- Zn_Ir defect 3.5 Å beneath the Si-terminated (011) surface of IrSi, b < a < c setting: rev-vdW-DF2 (remark: this method missed its lab check on pure metals; a whole plane shifted sideways, so it may depend on the slab's size) substitution energy of Zn for Ir relative to bulk Zn and bulk Ir 0.87 eV
- otherwise bare In0.25Ga0.75N(10-10), reaction CH3* + H* → CH4(g) (recombinative desorption) at two bonded surface atoms (Ga-CH3 and N-H), periodic surface cell, 1.39 nm²: r2SCAN+rVV10 (remark: one random arrangement of the alloy) d(C–H) at the TS (bond formed) 1.37 angstrom, d(Ga–C) at the TS (bond cleaved) 2.21 angstrom, d(N–H) at the TS (bond cleaved) 1.44 angstrom, lower bound on the magnitude of the imaginary frequency at the transition state 1503 1/cm
- bare Ru(0001), C atom (bonded to 3 H and C) of intact adsorbed EtI, coverage 0.99 per nm²: r2SCAN+rVV10 (remark: at best metastable, as a reacted form is lower) shortest C–H bond length 1.09 angstrom, longest C-H bond distance 1.10 angstrom, bond length d(C-C) 1.50 angstrom, height above the topmost non-hydrogen atom of the adsorbate-free surface 3.7 angstrom
- MoN in Pnma, vacancy-assisted Ag migration, substituting for Mo, with an Mo vacancy partner, cell setting b < c < a: PBEsol on r2SCAN geometries (remark: not checked against measurements; the perfect host can distort, which makes this less sure; a structure wasn't relaxed in its final electronic state; activation energies built on it missed their lab check) diffusion barrier along [010] 3.15 eV, upper-bound migration barrier for diffusion in the (100) plane 3.23 eV, upper bound on the 3D migration barrier 3.59 eV, maximum saddle-point energy of the dopant-moving jumps, with the lowest dopant–vacancy pair as zero 0.17 eV